Calculations on C9H4Cl3IO (P-1) (at a pressure of 3 GPa) with HSE06+D3(BJ) yield a theoretical Eg (direct) of 4.257 eV and a reciprocal of the direction-averaged inverse hole effective mass of 2.067 mₑ.